Computed values

LAK gives Pb3C2Ge in #156 (at 2 GPa) a DOS near E_F (about ±0.2 eV) of 0.199 states/eV per atom.
PBEsol predicts that ZrTi2Si2Ge in Cmmm has a DOS near E_F (about ±0.2 eV) of 0.548 states/eV per atom.
LDA predicts that SnPb3Ca2Sb2 in #115 (+0.75% shear strain between [110] and [001]) has a DOS near E_F (about ±0.2 eV) of 0.556 states/eV per atom.
WC predicts that simple cubic elemental tin has a DOS near E_F (about ±0.2 eV) of 0.599 states/eV per atom, a Fermi velocity averaged over the Fermi surface of 13.26 10⁵ m/s, a modulus of rigidity (Hill average) of 14.19 GPa, a Young's modulus E in the Hill approximation of 39.21 GPa, an elastic constant C11 of 127.0 GPa and an elastic constant C12 of 19.64 GPa. As measured, Sn (I41/amd) has a shear modulus of 18 GPa (cast). As measured, Sn (body-centred tetragonal, I41/amd) has a Young's modulus of 55 GPa.